First-principles data

Within ωB97X-D3(BJ), gaseous Hf(O)H2⁻ (doublet, anion of: dihydridooxohafnium) is found to have a Hf–O distance of 1.776 Å, a center-to-ligand Hf-H separation of 1.954 Å, a H–Hf–H interatomic angle of 111 degrees and a θ(H–Hf–O) of 109 degrees.

A Vac(N)-P(Si) pair in beta-Si3N4 (charge +1, spin 1/2, on the N site with 3 Si at a mean 1.74 Å, about C1 symmetry, nucleus: Si with 4 N at 1.72 to 1.75 Å, 2.91 Å from the atom with the most spin) was studied in r²SCAN on HSE06 geometries (remark: this charge is never the stable one; the isotropic part lacks core polarization), where its isotropic hyperfine interaction with the ²⁹Si nucleus equals -24.0 MHz and its anisotropic ²⁹Si hyperfine constant b (A∥ = a + 2b) equals -2.03 MHz.

the decomposition of surface-bound CH2CO to surface-bound CH2C and oxygen adatom on Ir(111) was studied in harmonic transition-state theory on optB88-vdW//rev-vdW-DF2 (remark: the same calculation in rev-vdW-DF2 missed its lab check on barriers), where its log10 of the forward rate constant in s⁻¹ at 200 °C equals -1.0, its log10 of the forward rate constant in s⁻¹ at 300 °C equals 1.5, its log10 of the forward rate constant in s⁻¹ at 400 °C equals 3.2, its log10 of the reverse rate constant in s⁻¹ at 300 °C, per site at unit coverages equals -0.4 and its log10 of the reaction probability per incident gas molecule at 300 °C equals -2.0.

Within RPBE on rescaled r²SCAN geometries, a free-standing [110] nanowire (d = 0.57 nm) of IrAl in #221 (8 atoms/cell, cell formula Al4Ir4) is found to have a broadened density of states at the Fermi level (E_F in the band gap) of 0.0964 states/(eV atom).